K₃S₄W [I4̄3m], (0 0 1) face, film thickness 19.0 Å
functional: TASK
E_vac − EF: 2.73 eV

I₂NbSe₂ [C2/m], two-dimensional (2D) nanosheet, 1-layer
functional: rev-vdW-DF2
E_f: -0.69 eV atom⁻¹

Ni₃Si₄ [R3̄m]
functional: rev-vdW-DF2
N(E) within ~0.4 eV of EF: 0.312 states/eV per atom

MgCu2Zn4 [I4/mmm]
functional: vdW-DF3-opt1
N(E) within ~0.4 eV of EF: 0.293 states/eV per atom